Computed values

## low-density non-crystalline InGaZnO4 (mass density 5.24 g/cm³), O atom (bonded to 1 In and 2 Zn at 1.87 to 2.00 Å), pristine, quenched model 3
LAK on r2SCAN geometries results
remark: such values missed their lab check; a learned potential made the glass
electric quadrupole coupling constant C_Q of the O-17 nucleus: 4.61 MHz